Simulation summary

DFT-PBEsol run on H-covered Si(001)-2×1, band of the Si-H stretch of SiH bonded to B and two Si (one mode per cell) at the reacting site after the step BH3(g) + H* → BH2* + H2(g) (at a surface Si atom), 2.4 nm² cell (remark: the product may have lower forms) finished: ⟨d⟩ of the stretching bonds = 1.513 Å
DFT (LDA) run on perovskite LaLuO3, (001) film at -2% biaxial strain, space group P21/m (remark: not checked against measurements) finished: strain-induced energy change ΔE from the zero-stress state = 51.0 meV per formula unit, avg. in-plane stress (tensile +, compressive −) = -6.0 GPa
ωB97M-V//ωB97X-D3(BJ) run on gas-phase dissociative electron attachment e⁻ + In(vinyl)3 → In(vinyl)2 + C2H3⁻ (remark: not checked against measurements) finished: thermochemical reaction threshold ΔE(0 K) = 2.42 eV
optB88-vdW//rev-vdW-DF2 run on surface reaction CH3NH_ads → CH3_ads + NH_ads on Mo3Si(110), Si termination (remark: the same calculation in rev-vdW-DF2 missed its lab check) finished: activation energy from the adsorbed reactant = 1.96 eV
rev-vdW-DF2 run on reaction cyclo[C(CCH)CCHCHCHCH]* → cyclo[C(C)CCHCHCHCH]* + CH* on Mo(110) precovered with 10.7 O per nm², periodic surface cell of 1.12 square nanometres (remark: the layer has a lower arrangement that the search missed; the barrier may be too high, as the path starts above the reactants' lowest state; the layer rearranges into a higher form than its reference, and a lower one may exist) finished: carbon–carbon distance in the transition structure (bond being broken) = 2.02 Å, transition-state imaginary-mode wavenumber with immobile slab atoms, sign dropped = 244 cm^-1, net Bader charge on the adsorbate in the activated complex = -1.63 e, ΔZPE‡ (forward) = -0.06 eV
r2SCAN + Landauer transport run on bcc Mo(110)/melt-quenched TaN/bcc Mo(110) junction with a TaN thickness of about 20 Å, ensemble mean of 3 small samples, stack listed upward from the bottom, close-packed rows parallel (remark: this method missed its lab check on sharp joins of pure metals; a learned potential made the glass) finished: specific resistance = 8.01 fΩ m²
LDA on r2SCAN+rVV10 geometries run on 3-cation-layer unsupported (100) slab of anatase TiO2 (space group I41/amd), bare surfaces (remark: not checked against measurements; it may have no barrier to the lower form; only metastable) finished: surface energy γ (mean of both faces) = 0.99 J/m2, size of the vacuum-level shift from one face to the other = 0.00 eV
rev-vdW-DF2 run on hafnium monosilicide (HfSi) (Pnma), (111) facet, outer planes as cut: Hf/Hf/Si/Hf at depths of 0.0/0.3/0.6/0.7 Å, axes: 6.9 × 3.8 × 5.2 Å (remark: not checked against measurements) finished: WF = 3.66 eV
B2GP-PLYP-D3(BJ)//ωB97X-D3(BJ) run on gas-phase dissociative ionization e⁻ + 1-C6H12 → CH3CH2CH2CHCHCH2⁺ + H + 2 e⁻, parent molecule: 1-hexene (remark: this method's mean absolute error is over its lab check's limit) finished: thermochemical reaction threshold ΔE(0 K) = 10.67 eV
HSE06 on r2SCAN geometries run on interstitial Mg in amorphous Al3O3N, Fermi level at the middle of the band gap (remark: not checked against measurements; a learned potential made the glass) finished: thermodynamically stable charge state = 2 e
CCSD(T)//ωB97X-D3(BJ) run on gas-phase dissociative electron attachment e⁻ + Me-amd → CH3NCCH3⁻ + NMe, parent molecule: the neutral radical of the N,N'-dimethylacetamidinato ligand (remark: not checked against measurements) finished: thermochemical reaction threshold ΔE(0 K) = 2.78 eV
rev-vdW-DF2//r2SCAN+rVV10 run on In0.25Ga0.75N(0001) surface with spectator H adatoms away from the reaction site, reaction CH3* + H* → CH4(g) (recombinative desorption) at two neighbouring top atoms (Ga-CH3 and Ga-H), three-quarters of the surface atoms H-terminated, A = 1.11 nm² per cell (remark: r2SCAN+rVV10 missed its lab check on barriers; one random arrangement of the alloy) finished: activation energy = 2.25 eV, reverse barrier from the adsorbed products = 0.76 eV
LDA on r2SCAN+rVV10 geometries run on a free-standing (001) film of 6 cation layers cut from tetragonal (P42/nmc) HfO2, indexed on a 3.6 × 3.6 × 5.2 Å cell, with 2 × (O added as a peroxide) on each face per 25 Å² cell (remark: not checked against measurements; it may have no barrier to the lower form; only metastable) finished: surface energy γ (mean of both faces, relative to the crystal and free O2 at 0 K) = 1.58 J/m2, total energy referenced to the bulk monoclinic (P21/c) crystal and isolated O2 molecules at T = 0 K = 533.3 meV per cation, energy to add oxygen from O2 to the adsorbate-free film as peroxide, per added atom (negative if downhill) = -0.131 eV, size of the vacuum-level shift from one face to the other = 1.40 eV
transition-state theory on HSE06-D3(BJ)//r2SCAN+rVV10 run on hydroxylated m-ZrO2(-111) with 4.5 × 10¹⁴ bridging OH/cm², trimethoxy(propyl)silane adsorbed, A = 1.33 nm², P = 10 Pa (remark: not checked against measurements; includes a rearrangement of the surface) finished: log10 θ_eq of the intact molecule at 250 °C, neglecting reactions = 0.0
scalar-relativistic r2SCAN run on neutral Kr atom interacting with a neutral Cs atom in vacuum, lowest-energy electronic solution found, classical scattering integral over the repulsive part of the pair potential, energy as E_CM (remark: not checked against measurements) finished: σ_MT(E = 100 eV) = 6.11 Å², σ_MT(E = 300 eV) = 3.57 Å², σ_MT(E = 1000 eV) = 1.87 Å², σ_MT(E = 3000 eV) = 0.978 Å²
RPBE run on a single B adatom on bare θ-TaN(0001), ending in Ta (remark: not checked against measurements) finished: atomic adsorption energy with respect to the isolated atom (negative means binding) = -5.684 eV
optB88-vdW//r2SCAN+rVV10 run on bare (111) face of copper, reaction Ru(EtCp)2 → C14H17Ru* + H* (by C-H scission; Ru(EtCp)2 = bis(ethylcyclopentadienyl)ruthenium) at a full inhibitor layer of 1-hexyne (bound by BuCCH → C6H9* + ½ H2; 6.1 per nm²), less one molecule per cell,, 1.48 nm² periodic slab model (remark: not checked against measurements; the inhibitors move aside, over an unknown barrier) finished: ΔE‡ relative to the separated reactants = 1.78 eV, activation energy from the adsorbed state = 2.78 eV, change in transition-state energy on inhibition, inhibited minus uninhibited, most favourable site on each surface = 1.61 eV, reaction energy from the separated reactants to the adsorbed products = 1.09 eV
DFT-r2SCAN run on O vacancy capturing one H in amorphous Ga-Zn-O (Ga:Zn = 5:1), charge state +1, H bonded to Ga (1.55 Å), closest O 2.60 Å away from H (remark: a learned potential made the glass; this method's wavenumbers just missed their lab check) finished: frequency of the highest harmonic H mode = 1937 cm^-1, QTAIM charge of H = -0.39 e
B3LYP-D4/C-PCM run on second intermediate in the aqueous cleavage of the Si-Si bond of SiH2(OH)-SiH2SiH3 (a cluster model of silicon) by HF2⁻, 3 further explicit waters, etchant at 1 mol/L, associative path; at this point: with the bond broken and a new group on the center finished: length of the Si–Si bond to the leaving group = 4.717 Å, silicon–fluorine distance in the new bond = 1.630 Å, ∠(new ligand–central atom–leaving group) = 145 degrees
rev-vdW-DF2 on r2SCAN+rVV10 geometries run on Si46N32C26H28 model of a-SiCN:H at 21 at% H, reaction Si-H + HF → Si-F + H2 of one molecule with one Si-H bond, at one 1.49 Å bond picked as typical, with the attacked Si bonded to H at 1.49, N at 1.87, C at 1.88 and C at 1.98 Å, and the leaving H to 1 Si (remark: the same calculation in r2SCAN+rVV10 missed its lab check on reaction energies; the glass is a bond-switching model; this glass's gap and easiest reactions may be those of defects) finished: reaction energy (relative to the gas-phase molecule and pristine glass, by-product in the gas phase, negative if exothermic) = -1.41 eV
r2SCAN ΔSCF run on alpha-stannous oxide (P4/nmm), F atom occupying an O lattice site, charge +1, atom: O with 4 Sn at 2.15 to 2.26 Å, 3.9 Å from the defect (remark: such values missed their lab check) finished: O 1s core-level binding energy shift from the defect-free crystal = 0.33 eV, initial-state contribution to the O 1s core-level shift relative to the perfect crystal = 0.30 eV, final-state contribution to the O 1s core-level shift relative to the perfect crystal = 0.03 eV
HISS run on an O vacancy in amorphous In-Ga oxide (In:Ga = 1:5) (remark: a learned potential made the glass; not checked against measurements) finished: site-to-site standard deviation of the +2/0 thermodynamic transition level = 0.46 eV, standard deviation of the (+2/0) charge transition level over sites, after any downhill hop in each charge state = 0.33 eV, inter-site standard deviation of the ε(+2/0) transition level, same-site charge states = 0.51 eV
RPBE//rev-vdW-DF2 run on CH3CH2CH2* → CH3CH2CH* + H* on the Mo/N-terminated β-Mo2N(001) surface finished: activation energy from the adsorbed reactant = 0.82 eV
DFT (LDA) run on Al,Nb-codoped polar orthorhombic HfO2 (Pca2₁) with 3.12% Al and 3.12% Nb on the cation sites, cell relaxed to zero stress, single Hf30AlNbO64 SQS, all units switched together via the tetragonal structure (remark: not checked against measurements; the tetragonal structure is distorted) finished: energy barrier for polarization reversal = 65.6 meV per formula unit, end-point energy difference of the switching path (final minus initial) at fixed dopant arrangement = -0.5 meV per formula unit, half the switched polarization along c = 55.2 μC cm⁻²
ωB97M-V//ωB97X-D3(BJ) run on the gas-phase dissociation VH2⁻ → VH⁻ + H (remark: not checked against measurements) finished: fragmentation energy at 0 K = 2.68 eV
DFT-r2SCAN run on P21/c Hf0.5Zr0.5O2 with 6.25% of the cations replaced by Si, film constrained in plane to the (001) net of the polar phase, biaxially strained by -3%, own lowest-energy orientation, alloy modeled by one Hf15Zr15Si2O64 SQS (remark: not checked against measurements; the monoclinic phase is strongly distorted) finished: film energy relative to the polar orthorhombic phase (Pca2_1) film = -44.2 meV per formula unit
HSE06 on r2SCAN+rVV10 geometries run on antipolar orthorhombic Pbca ZrO2 with an yttrium cation fraction of 6.25% and a compensating oxygen-vacancy concentration of 1.56% of O sites, film constrained in plane to the (111) net of the polar phase, biaxially strained by +2%, own lowest-energy orientation, alloy modeled by one Zr30Y2O63 SQS (remark: not checked against measurements) finished: theoretical band gap E_g (counting any defect levels) = 5.09 eV
r2SCAN ΔSCF on r2SCAN+rVV10 geometries run on bare Rh(111), Cl atom (bonded to Ti, and to 2 Rh of the surface; one of 2 alike) of intact adsorbed TiCl4, coverage 1.01 per nm² (remark: its lab check passed, but had no case like this) finished: Cl 2p3/2 binding energy (referenced to the Fermi level, calibrated to one measured line) = 198.70 eV
rev-vdW-DF2//r2SCAN+rVV10 run on HfCl4 adsorbed on α-quartz SiO2(10-10) with 7.6 vicinal silanols per nm², non-dissociative adsorption, θ = 0.76 nm⁻² (remark: the same calculation in r2SCAN+rVV10 missed its lab check) finished: energy of adsorption, negative when adsorption is favorable = -0.79 eV
HSE06 on r2SCAN geometries run on amorphous InGaZnO4 (cooled at 3 K/ps), O atom (bonded to 1 Ga and 2 Zn; 2.78 Å from the defect) at interstitial H (charge -1; as H on metal; nearest metals Zn at 1.7 Å, In at 2.0 Å, Ga at 2.4 Å, Zn at 3.0 Å and Ga at 3.1 Å) (remark: such values missed their lab check; a learned potential made the glass; usually not the lowest form at this charge) finished: electric quadrupole coupling constant C_Q of the O-17 nucleus = 3.64 MHz
DFT-r2SCAN run on silicon atom replacing nickel at the Σ3 [1-10](112) symmetric tilt grain boundary in NiAl of CsCl type, Ni substitutional site, 2.4 Å off the boundary plane, 1 solute/0.80 nm² (remark: not checked against measurements) finished: ΔE_seg from a substitutional site in bulk NiAl (negative = attractive) = 0.05 eV
r2SCAN+rVV10 run on Y–Ti co-doped polar o-phase HfO2 (Pca2_1) with Y on 12.5% and Ti on 6.25% of cation sites, compensated by vacancies on 3.12% of O sites, zero external stress, one Hf26Y4Ti2O62 SQS supercell, one domain, index 1 for the long axis and 3 for the polar axis, pointing along P relative to fluorite (remark: not checked against measurements; the polar phase is strongly distorted) finished: piezoelectric stress constant e33 = -0.64 C/m2, piezoelectric stress constant e31 = -0.61 C/m2, piezoelectric stress constant e32 = -0.61 C/m2, piezoelectric stress constant e15 = 0.02 C/m2, piezoelectric stress constant e24 = 0.70 C/m2